Calculations on oxygen vacancy with incorporated hydrogen near the interface between amorphous Al2O3 and the amorphous InGaZnO4 beneath it (5.1 angstroms inside the Al2O3 (amorphous) from interface 1) with DFT (r2SCAN) (remark: one site in one model; a nearby site is lower; a lower state of another sort isn't counted; a lower structure may be missing; the passivant doesn't stay bonded at the defect; not checked against measurements) yield a hydrogen binding energy with respect to interstitial H 5.2 Å into amorphous Al2O3 (positive = bound), Fermi level at the valence-band maximum of amorphous InGaZnO4 of 0.67 eV and an EB, positive when bound, relative to interstitial H 5.2 Å deep in amorphous Al2O3, EF = E_CBM of amorphous InGaZnO4 of 0.67 eV.